Calculated properties

Crystal  Symmetry  System  Method  Remark  Result
an isolated pair of neutral Ar and Ba atoms  -  lowest electronic state found, relative to the separate atoms  scalar-relativistic MP2  not checked against measurements  E_int at R = 2.6 Å 0.953 eV; E_int at R = 2.8 Å 0.530 eV; E_int at R = 3 Å 0.323 eV; E_int at R = 3.25 Å 0.195 eV; E_int at R = 3.5 Å 0.124 eV; E_int at R = 3.75 Å 0.076 eV
substitutional Al on the Mo site at the (112)[11̄0] symmetric tilt grain boundary of C11b MoSi₂  -  1.22 solute atoms per nm²  DFT-r2SCAN  -  shortest Al–Si interatomic distance 2.61 Å; solute-induced expansion normal to the boundary (relative to the clean boundary) 0.06 Å
gaseous IrCl2Br2⁺  -  singlet, cation of: dibromodichloroiridium  PBE0-D3(BJ)//ωB97X-D3(BJ)  -  triplet energy relative to the singlet (without ZPE) 0.36 eV
amorphous SiO2 with 4.1 OH per nm²  -  MoO2Cl2 adsorbed on a full inhibitor layer of hexamethyldisilazane (bound by SiMe3(NHSiMe3) + H* → SiC3H9* + SiC3H11N; 2.8 per nm²), less one molecule per cell,, 1.45 nm² cell, gas at 10 Pa  transition-state theory on rev-vdW-DF2//r2SCAN+rVV10  not checked against measurements; one patch of a glass that a learned potential made; the slab has a lower form; with estimated vibrations  log10(equilibrium coverage) of the molecularly adsorbed species at 400 °C, as a fraction of sites and with reactions neglected -10.0
amorphous InGaZnO4 of low density (5.24 g/cm³)  -  Zn atom (bonded to 4 O; 3.49 Å from the defect) at an O vacancy holding one H (charge -1; as H on metal; the missing O was bonded to 1 Ga and 2 Zn; nearest metals Zn at 1.3 Å, Zn at 1.6 Å, Ga at 1.7 Å, In at 3.1 Å and Zn at 3.5 Å)  DFT-r2SCAN  such values missed their lab check; a learned potential made the glass; metals trap two of the electrons, and in HSE06 such forms are almost never as stable as charge +1  C_Q(⁶⁷Zn) -16.7 MHz; electric field gradient asymmetry parameter 0.50
gas-phase dissociative ionization e⁻ + SiH2Et2 → SiHEt2 + H⁺ + 2 e⁻  -  -  r2SCAN-D4//ωB97X-D3(BJ)  not checked against measurements  E_th (thermochemical, 0 K) 17.37 eV
aqueous cleavage of the Si-Si bond of SiH-Si at a corner of a ten-atom cage cut from silicon and capped with H, as on a (111) face (a cluster model of silicon) by F⁻  -  3 further explicit waters, etchant at 1 mol/L, an alternative to the lowest path found, associative path  LC-ωPBE-D3(BJ)/SMD//B3LYP-D4  this method missed its lab check; rough, as a constrained structure stands in for a saddle  Gibbs free energy barrier at 25 °C (largest rise from the reactants or any preceding minimum) 132.1 kJ mol⁻¹
C vacancy near the interface of SiO2 on 4H-SiC(11-20)  -  6.8 Å into the 4H-SiC from interface 2, at a site bonded to 4 Si  HISS  one site in one model; the same calculation in HSE06 missed its lab check  effective correlation energy U_eff at charge state +1 0.07 eV; effective correlation energy U_eff at charge state 0 1.21 eV; effective correlation energy U_eff at charge state -1 -0.11 eV
tantalum(III) nitride  P6̄m2, hexagonal  substitutional W impurity at the Ta site, rich limits set by the pure elements or spontaneous vacancies, ignoring other compounds  DFT-r2SCAN  not checked against measurements  defect formation energy of dissolved W, Ta-rich chemical potentials, bulk W reference 1.78 eV; defect formation energy of dissolved W, N-rich chemical potentials, bulk W reference -0.87 eV
the reaction N2* → 2 N* on Si-terminated MnP-type RhSi(011) (axes b < a < c)  -  -  r2SCAN+rVV10//rev-vdW-DF2  the same calculation in rev-vdW-DF2 missed its lab check; a much lower path may exist  E_a from the adsorbed reactant 3.20 eV; apparent activation energy relative to the gas-phase reactant 3.07 eV
gas-phase dissociative electron attachment e⁻ + ZnEt(NEt2) → Zn(NEt2)⁻ + C2H5  -  -  ωB97M-V//ωB97X-D3(BJ)  not checked against measurements  E_th (thermochemical, 0 K) 1.69 eV
elemental tantalum  Im3̄m, cubic  Ta-site Cr at the energy barrier top for 1/2[11̄1] shear on (110)  DFT-r2SCAN  -  Q_Bader(Cr), site nearest the fault plane -0.14 e; nearest-neighbour distance of Cr at the site closest to the fault plane 2.747 Å; Bader charge on Cr in the bulk-like region far from the fault -0.07 e; Cr nearest-neighbour distance far from the fault plane 2.833 Å; relaxation volume far from the fault -4.1 Å3
gas-phase abstraction Al(CH3CH(CH3)O)(CH3)2 + CH3 → Al(CH3CH(CH2)O)(CH3)2 + CH4  -  -  transition-state theory with Eckart tunneling on PBE0-D3(BJ)//ωB97X-D3(BJ)  -  log₁₀ of the second-order rate constant (cm³ molecule⁻¹ s⁻¹) in the infinite-pressure limit at 100 °C -18.5; log₁₀ of the second-order rate constant (cm³ molecule⁻¹ s⁻¹) in the infinite-pressure limit at 200 °C -17.7; log₁₀ of the second-order rate constant (cm³ molecule⁻¹ s⁻¹) in the infinite-pressure limit at 300 °C -17.0; log₁₀ of the second-order rate constant (cm³ molecule⁻¹ s⁻¹) in the infinite-pressure limit at 400 °C -16.5
clean ruthenium (0001) surface  -  reaction Hf(NO3)4 → HfN4O12* (with its ring open) at a full inhibitor layer of acetic acid (bound by AcOH → C2H3O2* + ½ H2; 7.6 per nm²), 1.57 nm² cell, gas at 10 Pa  transition-state theory on rev-vdW-DF2//r2SCAN+rVV10  not checked against measurements; an inhibitor lifts off the surface, over an unknown barrier; includes a rearrangement of the surface; the adsorbed precursor is ionized, so this holds only at about one per cell; the inhibitors move aside, over an unknown barrier; with estimated vibrations  Arrhenius activation energy for reaction from the adsorbed state (250 °C) 0.58 eV; log10 of the first-order rate constant for reaction of the adsorbed species, in s⁻¹, at 250 °C 6.4
tetragonal PbTiO3  P4mm  P on O's site, on the 1b site with 1 Ti neighbours at a mean 1.76 Å  DD-RSH-CAM  this method missed its lab check  lowest value of q among the stable charge states -1 e
gas-phase dissociative ionization e⁻ + GeH2Ph → GeH2 + Ph⁺ + 2 e⁻  -  -  B2GP-PLYP-D3(BJ)//ωB97X-D3(BJ)  not checked against measurements  E_th (thermochemical, 0 K) 10.91 eV
bixbyite In2O3  Ia-3  Cu on In's site, charge +1, spin 3/2, on the In site with 6 O at a mean 2.18 Å, about C1 symmetry, nucleus: In with 6 O at 2.11 to 2.26 Å, 3.97 Å from the atom with the most spin  DFT-HSE06  the ground state is unsure; the isotropic part lacks core polarization  ¹¹⁵In isotropic hyperfine constant -52.4 MHz; ¹¹⁵In anisotropic HF coupling A_aniso (A∥ = A_iso + 2A_aniso) -1.12 MHz
a-InGaO (In:Ga = 1:1)  -  In atom (neighbours O at 2.12, 2.12, 2.14 and 2.27 Å; H at 1.78 and 2.34 Å; nearest metal Ga at 3.07 Å; 1.78 Å from the defect) at an O vacancy holding two H (charge 0; as two H on metals; the missing O was bonded to 2 In and 1 Ga; nearest metals Ga at 1.9 Å, In at 2.1 Å, In at 2.2 Å, Ga at 3.6 Å and In at 3.7 Å)  DFT-r2SCAN  such values missed their lab check, which had only other elements; a learned potential made the glass  ¹¹⁵In quadrupolar coupling constant C_Q -337 MHz; electric field gradient asymmetry parameter 0.63
diamond (carbon)  -  substitutional F impurity  DFT-r2SCAN  the spin is unsure  number of unpaired electrons in the 0 charge state 1; number of unpaired electrons in the -1 charge state 2; F site-projected magnetic moment inside the PAW augmentation sphere, defect charge 0 0.06 μ_B; F site-projected magnetic moment inside the PAW augmentation sphere, defect charge -1 0.12 μ_B
elemental silicon  Fd3̄m, cubic  ordered alloy with germanium at a site fraction x = 1/8 on the silicon sublattice, neutral Si7Ge cell of symmetry P-43m, in shear on (111) along [11-2], other stresses relaxed  DFT-r2SCAN  -  change in volume when sheared to 42% strain -6.2 %; change in volume when sheared to 45.5% strain -7.5 %
monoclinic hafnium(IV) oxide  P2₁/c, monoclinic  substitutional Au impurity at the Hf site, charge 0, spin 1/2, about C1 symmetry, nucleus: Hf with 7 O at 2.04 to 2.25 Å, 3.49 Å from the atom with the most spin  DD-PBE0 on HSE06 geometries  this charge is never the stable one; the isotropic part lacks core polarization  ¹⁷⁷Hf Fermi contact hyperfine interaction -5.47 MHz; axial hyperfine constant b of hafnium-177 with A∥ = a + 2b 0.36 MHz
the reaction AlH3Cl* → AlH3* + Cl* on Mo(110)  -  -  optB88-vdW//rev-vdW-DF2  this method puts whole depositions too far uphill; a bond is so stretched that an adsorbate may be little more than its pieces  ΔE of reaction with adsorbates at infinite separation -0.51 eV
p(2×2) asymmetric-dimer reconstruction of clean Ge(100)  -  Cl atom (in Cl3Si; bonded to Si; one of 3 alike) of reacted SiCl4 (split into Cl3Si (on Ge) and Cl (on Ge)), coverage 0.78 per nm²  PBEsol ΔSCF on r2SCAN+rVV10 geometries  not checked against measurements; other products may be lower  Cl 2p3/2 core-electron binding energy shift (ΔCEBE) relative to Cl bound to Si in an isolated SiCl₄ molecule -2.23 eV
2H-WSe₂ (P63/mmc) substitutionally doped with arsenic to 5.0×10²⁰ cm⁻³ (1.56% of the selenium sites)  -  bulk layered crystal, periodic array of neutral dopants, at the undoped r2SCAN+rVV10 lattice  r2SCAN+rVV10  not checked against measurements; rough, as the carriers share unlike valleys  mean lattice strain Δa/a on cell relaxation -0.106 %; c-axis lattice strain upon cell relaxation -0.556 %; relative linear expansion perpendicular to c expected on cell optimization 0.119 %; ratio of linear lattice strain to dopant concentration, ε/N -2.11 Å3; calculated bandgap shift caused solely by the dopants' lattice strain -0.028 eV
osmium monosilicide  Pm3̄m, cubic  interstitial N atom  PBEsol + defect scattering theory  not checked against measurements; spin-orbit coupling would change it  residual resistivity increase per at.% of defects, dilute limit 17.6 μΩ cm per at.%
β-Si₃N₄(0001) terminated with 6.0 NH₂ and 6.0 NH groups per nm²  -  reaction N-Si(SiCl3)Cl2* + NH3 → N-Si(SiCl3)Cl(NH2)* + HCl (co-reactant's ligand exchange; following N-H* + Si2Cl6 → N-Si(SiCl3)Cl2* + HCl; the grafted Si is bonded to one NH of the surface; SiCl3 = trichlorosilyl), 1.50 nm² cell  transition-state theory on ωB97M-V//r2SCAN+rVV10 with a CCSD(T) cluster correction  r2SCAN+rVV10 missed its lab check on barriers; the products lie above the transition state; the saddle may be that of another motion  lg(r/s⁻¹) per free surface site, gas → TS, 1 Torr, 100 °C 0.2; lg(r/s⁻¹) per free surface site, gas → TS, 1 Torr, 200 °C 0.7; lg(r/s⁻¹) per free surface site, gas → TS, 1 Torr, 300 °C 1.1; lg(r/s⁻¹) per free surface site, gas → TS, 1 Torr, 400 °C 1.4; log10 k (s⁻¹) for barrier crossing from the adsorbed state, 100 °C 6.9; log10 k (s⁻¹) for barrier crossing from the adsorbed state, 200 °C 8.4
clean NiSi(010) slab (Miller indices referred to the Pnma cell with b shortest)  -  surface Ni atom (bonded to 5 Si; 0.1 Å below the surface's top heavy atom; one of 4 alike)  PBEsol ΔSCF on r2SCAN+rVV10 geometries  its lab check passed, but had no case like this; the thin slab distorts; the surface is metastable, as it has a lower form; its calibration, in a metal, may not carry over  Ni 2p3/2 core-level binding energy (CLBE, Fermi-level reference, aligned to one measured peak) 852.80 eV
dissociation of gaseous Al(CF₃)Cl₂⁺ into Al(CF₃)Cl and Cl⁺  -  -  ωB97M-V//ωB97X-D3(BJ)  not checked against measurements  dissociation energy at 0 K 7.48 eV
the reaction Rh(acac)(cod)* → Rh(cyclo[CH2CH2CHCHCH2CHCHCH])(acac)* + H* on Rh(111) precovered with 5.1 H per nm²  -  1.57 nm² cell, acac: acetylacetonate, cod: 1,5-cyclooctadiene  harmonic transition-state theory on rev-vdW-DF2  this method missed its lab check on clean surfaces' barriers; may be too fast, as any rise to the separated fragments isn't counted  base-10 logarithm of the forward reaction rate constant in s⁻¹ at 200 °C 5.3; base-10 logarithm of the forward reaction rate constant in s⁻¹ at 300 °C 6.6; base-10 logarithm of the forward reaction rate constant in s⁻¹ at 400 °C 7.5
pseudomorphic Ir/V(110)  -  2 monolayers  r2SCAN+rVV10  the slab's magnetism may be an artefact  electron work function 5.72 eV; shortest distance between the first layer and substrate V atoms 2.53 Å; net Bader charge per atom of the first layer -0.42 e; layer-resolved Hirshfeld spin moment per atom of the top layer, absolute value 0.00 μ_B; first moment of the top layer's d-projected DOS relative to E_F -2.28 eV
gas-phase dissociative ionization e⁻ + Pt(PMe3) → Pt⁺ + PMe3 + 2 e⁻  -  -  B2GP-PLYP-D3(BJ)//ωB97X-D3(BJ)  not checked against measurements; includes a large, rough spin-orbit shift  E_th (thermochemical, 0 K) 12.41 eV
sapphire (aluminum(III) oxide)  -  substitutional Ta impurity at the Al site, in its lowest form at each charge  DFT-HSE06  the supercell may bias an open shell's anisotropy; not checked against measurements  ΔE_f (q = +1, E_F = E_VBM) at a hydrostatic volume change ΔV/V_0 = -1.5% 235 meV; ΔE_f (q = +1, E_F = E_VBM) at a hydrostatic volume change ΔV/V_0 = +1.5% -226 meV; strain-induced shift in formation energy under -2% in-plane biaxial strain on (001), q = +1, E_F = E_VBM 572 meV; strain-induced shift in formation energy under +2% in-plane biaxial strain on (001), q = +1, E_F = E_VBM -342 meV; formation enthalpy change of the defect in charge state +1 with uniaxial loading along [100] to -1% strain, preferred orientation, Fermi energy at the valence-band edge 78 meV; formation enthalpy change of the defect in charge state +1 with uniaxial loading along [100] to +1% strain, preferred orientation, Fermi energy at the valence-band edge -76 meV